gaseous Al(iBu), name: isobutylaluminium; G0W0@ωB97X-D3(BJ)//ωB97X-D3(BJ); binding energy of occupied level 1 counted down from the HOMO, degenerate levels counted once 7.5 eV
gaseous CClBr2I, name: dibromochloroiodomethane; G0W0@ωB97X-D3(BJ)//ωB97X-D3(BJ); binding energy of occupied level 1 counted down from the HOMO, degenerate levels counted once 10.0 eV; binding energy of occupied level 2 counted down from the HOMO, degenerate levels counted once 10.7 eV; binding energy of occupied level 3 counted down from the HOMO, degenerate levels counted once 11.0 eV; binding energy of occupied level 4 counted down from the HOMO, degenerate levels counted once 11.3 eV; binding energy of occupied level 5 counted down from the HOMO, degenerate levels counted once 12.4 eV; binding energy of occupied level 6 counted down from the HOMO, degenerate levels counted once 15.1 eV
gaseous RuCl4, name: ruthenium tetrachloride; G0W0@ωB97X-D3(BJ)//ωB97X-D3(BJ) (remark: not checked against measurements; a ground state's spin is unsure); binding energy of occupied level 1 counted down from the HOMO, degenerate levels counted once 9.9 eV; binding energy of occupied level 2 counted down from the HOMO, degenerate levels counted once 12.0 eV; binding energy of occupied level 3 counted down from the HOMO, degenerate levels counted once 12.9 eV; binding energy of occupied level 4 counted down from the HOMO, degenerate levels counted once 13.9 eV; binding energy of occupied level 5 counted down from the HOMO, degenerate levels counted once 14.3 eV; binding energy of occupied level 6 counted down from the HOMO, degenerate levels counted once 14.5 eV
gaseous Ta(OMe), name: methoxotantalum; G0W0@ωB97X-D3(BJ)//ωB97X-D3(BJ) (remark: not checked against measurements); binding energy of occupied level 1 counted down from the HOMO, degenerate levels counted once 6.4 eV; binding energy of occupied level 2 counted down from the HOMO, degenerate levels counted once 6.6 eV; binding energy of occupied level 3 counted down from the HOMO, degenerate levels counted once 7.6 eV; binding energy of occupied level 4 counted down from the HOMO, degenerate levels counted once 12.1 eV; binding energy of occupied level 5 counted down from the HOMO, degenerate levels counted once 16.3 eV; binding energy of occupied level 6 counted down from the HOMO, degenerate levels counted once 16.6 eV
gaseous PdH, name: palladium monohydride; G0W0@ωB97X-D3(BJ)//ωB97X-D3(BJ) (remark: not checked against measurements); binding energy of occupied level 1 counted down from the HOMO, degenerate levels counted once 8.3 eV; binding energy of occupied level 2 counted down from the HOMO, degenerate levels counted once 9.3 eV; binding energy of occupied level 3 counted down from the HOMO, degenerate levels counted once 9.9 eV; binding energy of occupied level 4 counted down from the HOMO, degenerate levels counted once 10.2 eV; binding energy of occupied level 5 counted down from the HOMO, degenerate levels counted once 11.6 eV; binding energy of occupied level 6 counted down from the HOMO, degenerate levels counted once 12.6 eV
gaseous YI3, name: yttrium triiodide; G0W0@ωB97X-D3(BJ)//ωB97X-D3(BJ) (remark: not checked against measurements); binding energy of occupied level 1 counted down from the HOMO, degenerate levels counted once 9.7 eV; binding energy of occupied level 2 counted down from the HOMO, degenerate levels counted once 10.2 eV; binding energy of occupied level 3 counted down from the HOMO, degenerate levels counted once 10.8 eV; binding energy of occupied level 4 counted down from the HOMO, degenerate levels counted once 11.4 eV; binding energy of occupied level 5 counted down from the HOMO, degenerate levels counted once 20.6 eV; binding energy of occupied level 6 counted down from the HOMO, degenerate levels counted once 34.0 eV
gaseous ZnEt2(NMe3), name: diethyl(trimethylamine)zinc; G0W0@ωB97X-D3(BJ)//ωB97X-D3(BJ); binding energy of occupied level 1 counted down from the HOMO, degenerate levels counted once 8.0 eV
gaseous SbCl2(SH), name: dichloro(sulfanyl)antimony; G0W0@ωB97X-D3(BJ)//ωB97X-D3(BJ); binding energy of occupied level 1 counted down from the HOMO, degenerate levels counted once 10.3 eV
gaseous GeF4(PH3), name: tetrafluoro(phosphine)germanium; G0W0@ωB97X-D3(BJ)//ωB97X-D3(BJ); binding energy of occupied level 1 counted down from the HOMO, degenerate levels counted once 11.8 eV; binding energy of occupied level 2 counted down from the HOMO, degenerate levels counted once 14.5 eV; binding energy of occupied level 3 counted down from the HOMO, degenerate levels counted once 15.1 eV; binding energy of occupied level 4 counted down from the HOMO, degenerate levels counted once 15.3 eV; binding energy of occupied level 5 counted down from the HOMO, degenerate levels counted once 15.5 eV; binding energy of occupied level 6 counted down from the HOMO, degenerate levels counted once 16.0 eV
gaseous MoCl(OH), name: chloro(hydroxo)molybdenum; G0W0@ωB97X-D3(BJ)//ωB97X-D3(BJ) (remark: not checked against measurements); binding energy of occupied level 1 counted down from the HOMO, degenerate levels counted once 8.4 eV; binding energy of occupied level 2 counted down from the HOMO, degenerate levels counted once 8.6 eV; binding energy of occupied level 3 counted down from the HOMO, degenerate levels counted once 9.5 eV; binding energy of occupied level 4 counted down from the HOMO, degenerate levels counted once 11.4 eV; binding energy of occupied level 5 counted down from the HOMO, degenerate levels counted once 11.7 eV; binding energy of occupied level 6 counted down from the HOMO, degenerate levels counted once 11.9 eV
gaseous AlMe(NH2)2, name: diamido(methyl)aluminium; G0W0@ωB97X-D3(BJ)//ωB97X-D3(BJ); binding energy of occupied level 1 counted down from the HOMO, degenerate levels counted once 9.4 eV
gaseous BH3(PMe3), name: trihydrido(trimethylphosphine)boron; G0W0@ωB97X-D3(BJ)//ωB97X-D3(BJ); binding energy of occupied level 1 counted down from the HOMO, degenerate levels counted once 10.2 eV; binding energy of occupied level 2 counted down from the HOMO, degenerate levels counted once 10.6 eV; binding energy of occupied level 3 counted down from the HOMO, degenerate levels counted once 12.8 eV; binding energy of occupied level 4 counted down from the HOMO, degenerate levels counted once 14.4 eV; binding energy of occupied level 5 counted down from the HOMO, degenerate levels counted once 14.9 eV; binding energy of occupied level 6 counted down from the HOMO, degenerate levels counted once 15.2 eV
gaseous BuPO3H2, name: butylphosphonic acid; G0W0@ωB97X-D3(BJ)//ωB97X-D3(BJ); binding energy of occupied level 1 counted down from the HOMO, degenerate levels counted once 11.0 eV; binding energy of occupied level 2 counted down from the HOMO, degenerate levels counted once 11.2 eV; binding energy of occupied level 3 counted down from the HOMO, degenerate levels counted once 12.1 eV; binding energy of occupied level 4 counted down from the HOMO, degenerate levels counted once 12.4 eV; binding energy of occupied level 5 counted down from the HOMO, degenerate levels counted once 12.7 eV; binding energy of occupied level 6 counted down from the HOMO, degenerate levels counted once 13.1 eV
gaseous AlCl2(dmp), name: dichloro(3-dimethylaminopropyl)aluminium; G0W0@ωB97X-D3(BJ)//ωB97X-D3(BJ); binding energy of occupied level 1 counted down from the HOMO, degenerate levels counted once 9.8 eV
gaseous YEt2(NH2), name: amidodiethylyttrium; G0W0@ωB97X-D3(BJ)//ωB97X-D3(BJ) (remark: not checked against measurements); binding energy of occupied level 1 counted down from the HOMO, degenerate levels counted once 7.9 eV; binding energy of occupied level 2 counted down from the HOMO, degenerate levels counted once 8.2 eV; binding energy of occupied level 3 counted down from the HOMO, degenerate levels counted once 8.9 eV; binding energy of occupied level 4 counted down from the HOMO, degenerate levels counted once 11.7 eV; binding energy of occupied level 5 counted down from the HOMO, degenerate levels counted once 12.2 eV; binding energy of occupied level 6 counted down from the HOMO, degenerate levels counted once 12.8 eV
gaseous GaMe2(nPr), name: dimethyl(propyl)gallium; G0W0@ωB97X-D3(BJ)//ωB97X-D3(BJ); binding energy of occupied level 1 counted down from the HOMO, degenerate levels counted once 9.3 eV
gaseous Zr(OMe)3, name: trimethoxozirconium; G0W0@ωB97X-D3(BJ)//ωB97X-D3(BJ) (remark: not checked against measurements); binding energy of occupied level 1 counted down from the HOMO, degenerate levels counted once 6.1 eV; binding energy of occupied level 2 counted down from the HOMO, degenerate levels counted once 10.2 eV; binding energy of occupied level 3 counted down from the HOMO, degenerate levels counted once 10.7 eV; binding energy of occupied level 4 counted down from the HOMO, degenerate levels counted once 14.8 eV; binding energy of occupied level 5 counted down from the HOMO, degenerate levels counted once 15.2 eV; binding energy of occupied level 6 counted down from the HOMO, degenerate levels counted once 15.3 eV
gaseous TiCl3(NEt2), name: trichloro(diethylamido)titanium; G0W0@ωB97X-D3(BJ)//ωB97X-D3(BJ) (remark: not checked against measurements); binding energy of occupied level 1 counted down from the HOMO, degenerate levels counted once 9.6 eV; binding energy of occupied level 2 counted down from the HOMO, degenerate levels counted once 11.2 eV; binding energy of occupied level 3 counted down from the HOMO, degenerate levels counted once 11.4 eV; binding energy of occupied level 4 counted down from the HOMO, degenerate levels counted once 11.7 eV; binding energy of occupied level 5 counted down from the HOMO, degenerate levels counted once 11.8 eV; binding energy of occupied level 6 counted down from the HOMO, degenerate levels counted once 12.2 eV
gaseous MoCp2F, name: bis(cyclopentadienyl)fluoromolybdenum; G0W0@ωB97X-D3(BJ)//ωB97X-D3(BJ) (remark: not checked against measurements); binding energy of occupied level 1 counted down from the HOMO, degenerate levels counted once 6.2 eV; binding energy of occupied level 2 counted down from the HOMO, degenerate levels counted once 6.2 eV; binding energy of occupied level 3 counted down from the HOMO, degenerate levels counted once 6.6 eV; binding energy of occupied level 4 counted down from the HOMO, degenerate levels counted once 9.1 eV; binding energy of occupied level 5 counted down from the HOMO, degenerate levels counted once 9.1 eV; binding energy of occupied level 6 counted down from the HOMO, degenerate levels counted once 9.3 eV
gaseous GaMe2(vinyl), name: dimethyl(vinyl)gallium; G0W0@ωB97X-D3(BJ)//ωB97X-D3(BJ); binding energy of occupied level 1 counted down from the HOMO, degenerate levels counted once 9.9 eV
gaseous Rh(OH)3, name: trihydroxorhodium; G0W0@ωB97X-D3(BJ)//ωB97X-D3(BJ) (remark: not checked against measurements); binding energy of occupied level 1 counted down from the HOMO, degenerate levels counted once 9.3 eV; binding energy of occupied level 2 counted down from the HOMO, degenerate levels counted once 9.8 eV; binding energy of occupied level 3 counted down from the HOMO, degenerate levels counted once 11.8 eV; binding energy of occupied level 4 counted down from the HOMO, degenerate levels counted once 12.7 eV; binding energy of occupied level 5 counted down from the HOMO, degenerate levels counted once 13.2 eV; binding energy of occupied level 6 counted down from the HOMO, degenerate levels counted once 14.2 eV
gaseous Co(NMe2)2, name: bis(dimethylamido)cobalt; G0W0@ωB97X-D3(BJ)//ωB97X-D3(BJ) (remark: not checked against measurements); binding energy of occupied level 1 counted down from the HOMO, degenerate levels counted once 7.2 eV; binding energy of occupied level 2 counted down from the HOMO, degenerate levels counted once 7.5 eV; binding energy of occupied level 3 counted down from the HOMO, degenerate levels counted once 8.3 eV; binding energy of occupied level 4 counted down from the HOMO, degenerate levels counted once 8.4 eV; binding energy of occupied level 5 counted down from the HOMO, degenerate levels counted once 8.9 eV; binding energy of occupied level 6 counted down from the HOMO, degenerate levels counted once 9.3 eV
gaseous TeH(CF3), name: hydrido(trifluoromethyl)tellurium; G0W0@ωB97X-D3(BJ)//ωB97X-D3(BJ); binding energy of occupied level 1 counted down from the HOMO, degenerate levels counted once 9.2 eV
gaseous PFCl, name: chlorofluorophosphorus; G0W0@ωB97X-D3(BJ)//ωB97X-D3(BJ) (remark: not checked against measurements); binding energy of occupied level 1 counted down from the HOMO, degenerate levels counted once 9.1 eV; binding energy of occupied level 2 counted down from the HOMO, degenerate levels counted once 12.0 eV; binding energy of occupied level 3 counted down from the HOMO, degenerate levels counted once 12.5 eV; binding energy of occupied level 4 counted down from the HOMO, degenerate levels counted once 12.8 eV; binding energy of occupied level 5 counted down from the HOMO, degenerate levels counted once 13.0 eV; binding energy of occupied level 6 counted down from the HOMO, degenerate levels counted once 13.4 eV